At the PBEsol level, NiGe in P213, No. 198 (uniaxial [111] strain of +2%) shows an E_strained − E_unstrained of 1.971 meV atom⁻¹ and a longitudinal stress in uniaxial tension (+) or compression (−) of 2.362 GPa.

According to r2SCAN, ordered Ba0.5Sr0.5Ga in P-1, No. 2 (ordered, space group P-1, 67% unlike pairs) (remark: doubtful: the cells may differ in a second way, such as a distortion that only some of them made, so their differences needn't come from the stated change) has a density of electronic states g(E) within roughly 0.4 eV on either side of the Fermi level of 0.640 states/eV per atom and a total energy with respect to the Cmcm-ordered phase of -1.222 meV atom⁻¹.

According to HSE06, AgLiWO4 in I-4, No. 82 (in the NaLiWO4 lattice) has a calculated lowest direct bandgap of 5.030 eV.

According to PBEsol, SrO in P63/mmc, No. 194 (-1% isotropic strain within the (11-20) plane) has a calculated bandgap energy of 2.91 eV. Experiment gives unstrained SrO (Fm-3m) a band gap of 5.7 eV.

At the optB88-vdW level, Al2Ga2Se3Te3 in P2/m shows a density of electronic states g(E) within roughly 0.2 eV on either side of the Fermi level of 0.290 states/eV per atom.

According to PET-MAD-S 1.6 (machine-learned potential), In2Al4P5Sb in P3m1, No. 156 (+0.5% isotropic strain within the (10-10) plane) has a mean atomic volume of 23.7 Å3/atom.

At the r2SCAN level, BaSrNb4O12 in P2/m, No. 10 (-2.4% isotropic strain within the (100) plane) shows a mean atomic volume of 13.4 Å3/atom.

At the HSE06+D3 level, Nb2O5 in P-1, No. 2 (P = 12 GPa) shows a calculated bandgap energy of 3.66 eV. Experiment gives Nb2O5 (phase not stated) at ambient pressure a band gap of 3.4 eV (approximate).

At the HSE06 level, LiSe8 in Cm, No. 8 shows a calculated bandgap energy of 0.00 eV.

At the HSE06 level, Fe2Pt5Zn in I4/mmm, No. 139 (spin-paired calculation) (remark: doubtful: it includes the strain energy of another functional's geometry) shows a relative energy vs. the run started from ferromagnetic order of 2674 meV per Fe atom.

According to SevenNet-0 (machine-learned potential), Sr4AuZn3 in Pmm2 has a mean atomic volume of 31.6 Å3/atom.

According to SevenNet-0 (machine-learned potential), Rb2IrCl2Br4 in I4/mmm, No. 139 (remark: without LO-TO splitting) has a top zone-centre optical mode of 294 cm-1.